Computed values

Formula; Symmetry; Case; Functional; Remark; Result
Be₂AlSi₂N₅; No. 4; -; r²SCAN; -; magnetic moment 0.00 Bohr magnetons per atom
Ir₂Mo₃O₁₂; No. 230; -; r²SCAN+U; -; "ρ 5.44 g cm⁻³; formation energy with respect to competing phases 104 meV atom⁻¹"
LiTa₅Os₄; No. 12; (110) facet; r²SCAN; -; E_surf 2.52 J/m^2
Ni₉CdInSnN₃; No. 38; -; r²SCAN; -; ΔHf -0.10 eV per atom
LiSbO₃; No. 161; (11-20) facet, against: InP; band alignment (HSE06, as a correction to r²SCAN+rVV10); about 1.4 eV more on a face of like energy; "ΔEc relative to InP (HSE06, most stable surface) -1.49 eV; minimum band offset relative to InP (HSE06) -1.49 eV"
PaPtAl; No. 216; -; r²SCAN; -; "ρ 10.96 g cm⁻³; formation energy with respect to competing phases 191 meV atom⁻¹; cohesive energy per atom 5.99 eV per atom"
Sr₃Ti₁₄N₂₁; No. 143; (2-1-11) facet; r²SCAN; -; E_surf 1.22 J/m^2
Sm₂ZnNiO₆; No. 14; -; r²SCAN; -; "ρ 7.77 g cm⁻³; formation energy with respect to competing phases -23 meV atom⁻¹"
BaMgPd; No. 129; -; GGA-PBEsol; -; "rigidity modulus 15 GPa; modulus of elasticity 37 GPa"
ordered W₁.₅Mo₁.₅Te₄; No. 146; -; r²SCAN+rVV10; -; volume 25.6 Å³ per atom
W3Si4As2; I4/mmm; -; r²SCAN+rVV10; -; ΔHf -0.12 eV per atom
La₁₂OCl₃₄; No. 6; -; r²SCAN; -; modulus of elasticity 42 GPa